crystal & space group & case & method & remark & result \\
\hline
an extra Rh atom in amorphous SiBCN with 8% H & - & charge 0, mean over cells' lowest sites & r²SCAN+rVV10 on r²SCAN geometries & not checked against measurements; the glass is a bond-switching model; the guest binds to a flaw of the glass in some cells; the glass settled further in some cells; charge or spin leaves the guest in some cells & solution energy relative to bulk Rh 0.46 eV; solution energy relative to a free Rh atom -5.33 eV \\
amorphous indium zinc oxide with an atomic In:Zn ratio of 2:1 & - & O atom (bonded to 4 In at 2.07 to 2.29 Å), pristine structure from quench run 3 & DFT (r2SCAN) & such values missed their lab check; a learned potential made the glass & ¹⁷O C_Q -2.46 MHz; electric field gradient asymmetry parameter 0.57 \\
zinc-blende GaAs & F-43m & Zn on Ga's site next to a vacancy of As, charge -1, spin 1/2, about Cs symmetry, nucleus: As with 4 Ga at 2.44 to 2.52 Å, 5.96 Å from the atom with the most spin, mean of 2 alike & r²SCAN on HSE06 geometries & this charge is never the stable one & C_Q(⁷⁵As) 26.6 MHz; N↑ − N↓ in the atom's Voronoi cell 0.027 electrons \\
gas-phase abstraction from Ga(C2H5)3 by atomic chlorine to form Ga(CH3CH)(C2H5)2 and HCl & - & - & transition-state theory with Eckart tunneling on PW6B95-D3(BJ)//ωB97X-D3(BJ) & in ωB97M-V at 300 °C it's limited by collisions, so only an upper bound; overstated, as the saddle lies below the reactants; the pair may be trapped as a complex & log₁₀[k_∞(100 °C)/(cm³ molec⁻¹ s⁻¹)] -9.4; log₁₀[k_∞(200 °C)/(cm³ molec⁻¹ s⁻¹)] -9.3; log₁₀[k_∞(300 °C)/(cm³ molec⁻¹ s⁻¹)] -9.3; log₁₀[k_∞(400 °C)/(cm³ molec⁻¹ s⁻¹)] -9.3 \\
zinc-blende SiGe & - & migration of the vanadium interstitial, an ordered alloy, path: the lowest for long-range travel, charge 0 & DFT (r2SCAN) & a change of spin could lower the barrier; not checked against measurements & lowest eigenvalue of the saddle-point elastic dipole tensor relative to the orientation-averaged ground state (positive for lattice expansion) 3.2 eV; ΔP_2 (ΔP_1 ≤ ΔP_2 ≤ ΔP_3), principal values of the saddle-point elastic dipole minus the orientation-averaged ground-state dipole, positive = expansive 6.2 eV; highest principal value of the activation elastic dipole tensor (saddle point minus orientation-averaged ground state, positive for expansion) 10.1 eV \\
Zn4SeS3 & P-43m, No. 215 & boron interstitial, ordered alloy & hybrid DFT (HSE06) & - & nearest-neighbor B-S distance (charge state +3) 1.84 Å; nearest-neighbor B-S distance (charge state +1) 1.66 Å; nearest-neighbor B-S distance (charge state 0) 1.72 Å; nearest-neighbor B-S distance (charge state -1) 1.80 Å \\
one Mn adatom at the A step of Ir(111), the step with a square microfacet & - & - & DFT (PBEsol) & - & E(step foot) − E(terrace) -1.170 eV \\
amorphous indium gallium oxide with an atomic In:Ga ratio of 3:1 & - & O atom (bonded to 2 In and 2 Ga at 1.88 to 2.38 Å), pristine structure from quench run 7 & HSE06 on r²SCAN geometries & such values missed their lab check; a learned potential made the glass & ¹⁷O C_Q 1.80 MHz \\
HfZrO4 (HZO) & Cmmm, No. 65 & cadmium atom occupying a zirconium lattice site & DFT (r2SCAN) & this charge state isn't settled & nearest-neighbor Cd-O distance (charge state +1) 2.11 Å; off-center displacement of Cd (charge state +1) 0.35 Å; nearest-neighbor Cd-O distance (charge state -1) 2.21 Å; off-center displacement of Cd (charge state -1) 0.00 Å \\
SiMe3(OH) adsorbed on bare monoclinic ZrO2(-111) & - & coverage 0.75 per nm², reacted: split into SiC3H9O (on Zr) and H (on O), 1 O-H bond opened & rev-vdW-DF2//r²SCAN+rVV10 & not checked against measurements; other products may be lower & reactive adsorption energy relative to the gas-phase molecule (negative = exothermic) -1.81 eV \\
amorphous gallium zinc oxide with an atomic Ga:Zn ratio of 1:2 & - & O atom (neighbours Ga at 1.86 Å (which has 4 O), Zn at 1.93 Å (4 O), Zn at 2.10 Å (4 O), Ga at 2.14 Å (3 O); 2.77 Å from the defect) at an O vacancy holding one H (charge -1; as H on metal; the missing O was bonded to 3 Ga; nearest metals Ga at 1.5 Å, Ga at 1.9 Å, Ga at 2.0 Å, Zn at 2.5 Å and Zn at 3.4 Å) & DFT (r2SCAN) & such values missed their lab check; a learned potential made the glass; it may ionize in a larger cell; metals trap two of the electrons, and in HSE06 such forms are almost never as stable as charge +1 & ¹⁷O C_Q -2.43 MHz; electric field gradient asymmetry parameter 0.55 \\
Al3Y & P63/mmc & interstitial C next to a vacancy of Al & LAK + defect scattering theory & not checked against measurements; probably only metastable against splitting into two defects; another form has nearly the same energy & direction-averaged residual resistivity per atomic percent in the dilute limit 34.8 μΩ cm per at.% \\
aqueous-phase, H2PO4⁻-mediated Si–N hydrolysis of the SiN_x cluster model Si(NH2)3-N(SiH3)2 & - & explicit solvation by 3 further H2O, 1 mol dm⁻³ etchant, by an associative mechanism & ωB97M-V/C-PCM//B3LYP-D4 & this method missed its lab check; the change with temperature is unreliable; another of the molecules may react from a side branch more easily; a lower path may exist; ωB97M-V's Si-N barriers are far below those from measured etch rates & log10 of the reaction rate per bond in 1/s from the Eyring equation at 80 °C with 1 M etchant 0.0; log10 of the reaction rate per bond in 1/s from the Eyring equation at 160 °C with 1 M etchant 0.6 \\
alpha-gallium nitride & - & pair made of an arsenic atom occupying a nitrogen lattice site and a calcium atom occupying a gallium lattice site, charge +2, spin 1/2, about C1 symmetry, nucleus: As with 1 N at 1.88 Å and 2 Ga at 2.36 to 2.38 Å, part of the defect and with the most spin & r²SCAN on HSE06 geometries & - & C_Q(⁷⁵As) -213 MHz; N↑ − N↓ in the atom's Voronoi cell 0.398 electrons \\
gas-phase silylation Rh(Me-amd)(CO)2 + Si2H6 → Rh(SiH3)(CO)2 + SiH3N(C(CH3)(NCH3))(CH3) & - & Me-amd: N,N'-dimethylacetamidinate & ωB97X-D3(BJ) & - & Rh–N interatomic distance for the bond that reacts in the first reactant 2.07 Å; BO_Mayer(Rh–N) of the reacting bond in reactant 1 0.93; Hirshfeld charge of Rh in the first reactant 0.22 e; bond length r(Si–Si) for the reacting bond of reactant 2 2.33 Å; second-reactant Si–Si Mayer bond order for the bond that reacts 0.95; Hirshfeld charge of the reacting Si atom in the second reactant 0.2 e \\
amorphous MgAl2O4 & - & reaction Al-O + HF → Al-F + H-O of one molecule with one Al-O bond, at one 1.76 Å bond picked for a low transition state, with the attacked Al bonded to 4 O, and the leaving O to 2 Al and 1 Mg at angles of 109° and 151° to the bond & PBE0-D3(BJ) on r²SCAN+rVV10 geometries & barely checked against measurements; a learned potential made the glass; other bonds change too; probably about 0.2 eV too low, to judge by coupled cluster on molecules; the search is unsure in glasses with a metal; includes the molecule's move from another atom, where it may react more easily; the attacked bond doesn't fully break; a higher saddle may lie on the way & activation energy E_a from the lowest-energy pre-reaction state at the bond 0.11 eV \\
Hf0.5Zr0.5O2 (orthorhombic, (100) orientation) on SiO2 (amorphous) & - & added Al atom (bonded to 5 O at 1.81 to 1.88 Å; 2.0 Å into the orthorhombic Hf0.5Zr0.5O2 from the interface) at an O vacancy with 2 Al in place of Zr and Hf beside it (charge -2; 0.8 Å into the orthorhombic Hf0.5Zr0.5O2 from the interface) in a stack & PBEsol ΔSCF on HSE06 geometries & atoms' shifts narrowly missed their lab check; one small model of the interface; the alloy is an ordered stand-in; includes a wider rearrangement of the stack; atoms move off their sites & core-level Al 2p binding energy (from the valence band maximum of orthorhombic Hf0.5Zr0.5O2, calibrated to one measured line) 72.36 eV \\
IrO2 (iridium oxide) & P42/mnm, No. 136 & chlorine trapped by the iridium vacancy & DFT (r2SCAN) & not checked against measurements & log10 of the vacancy concentration per host atom required to trap 50% of the Cl at 100 °C -52.9; log10 of the vacancy concentration per host atom required to trap 50% of the Cl at 400 °C -29.3; log10 of the vacancy concentration per host atom required to trap 50% of the Cl at 800 °C -18.3 \\
SnO2 (P42/mnm) heavily doped with I to 1.7×10²¹ cm⁻³ (3.12% substitution of O) & - & neutral dopant array, unrelaxed cell (undoped r2SCAN lattice), site symmetry m, SOC off & TASK on r²SCAN geometries & the same calculation in HSE06 missed its lab check; the host is distorted throughout the cell; another form is close in energy, and other methods may prefer it & Burstein–Moss shift of the undoped host at the same electron concentration in the rigid-band approximation 1.736 eV; m*_opt (undoped host, rigid bands, same electron concentration) 0.458 m0; unscreened plasma energy of the undoped host in the rigid-band approximation at the same electron concentration 2.28 eV \\
ZnS (zinc sulfide) & F-43m, No. 216 & under uniaxial tension along [100], all other stress components relaxed & DFT (r2SCAN) & past the first instability in r2SCAN & volume strain ε_V in tension at ε = 32.5% 13.6 %; volume strain ε_V in tension at ε = 35% 15.2 %; volume strain ε_V in tension at ε = 37.5% 17.0 %; volume strain ε_V in tension at ε = 40% 18.8 %; volume strain ε_V in tension at ε = 42.5% 20.5 %; volume strain ε_V in tension at ε = 45% 22.4 % \\
HfF4 (100) & - & ligand transfer F* + Si(CH3)3(NMe2) → NMe2* + SiF(CH3)3, which hands NMe2 to a top Hf atom (originally bonded to 6 F), 1.52 nm^2 surface supercell & r²SCAN+rVV10 & - & change in zero-point energy from the adsorbed state to the transition state -0.03 eV; zero-point energy correction to the transition-state energy, relative to the separated reactants -0.01 eV; zero-point energy correction to the pre-reaction adsorption energy 0.01 eV; ZPVE correction to ΔE_rxn (separated products relative to separated reactants) 0.01 eV \\
Mg at the Σ19 (331)[1-10] symmetric tilt grain boundary in fcc Cu & - & substituting for Cu, 0.9 solute atoms per nm² & PBEsol + Landauer transport & the same calculation in r2SCAN missed its lab check on pure metals' clean boundaries; may not be converged & solute-induced increase in specific grain boundary resistance -0.002 fΩ m²; RA 0.249 fΩ m²; mean electron reflection probability 22.4 %; G/A (Landauer) 0.8981 ×10¹⁵ S/m² \\
wurtzite aluminum nitride & - & pair made of a zirconium atom occupying an aluminum lattice site and a hydrogen interstitial, charge -1, spin 1/2, about Cs symmetry, nucleus: N with 4 Al at 1.83 to 1.92 Å, 3.63 Å from the atom with the most spin & r²SCAN on HSE06 geometries & in a test radical the isotropic part was over 25% off the all-electron value & a_iso(¹⁴N) 12.0 MHz; axial part b of the ¹⁴N hyperfine interaction (A∥ = a_iso + 2b) 0.96 MHz \\
Si (silicon) & Fd-3m, No. 227 & V solute atom at an Si lattice site, coherent TB on (111),, net charge +1 e & DFT (r2SCAN) & the charge may not stay on the guest; the cell has no gap, so the charge may not stay on the guest & net atomic charge of V from Bader analysis, site nearest the fault plane 0.93 e; d_NN(V), site closest to fault plane 2.437 Å; net atomic charge of V from Bader analysis, far from the fault 0.92 e; nearest-neighbor distance of V far from the fault 2.439 Å \\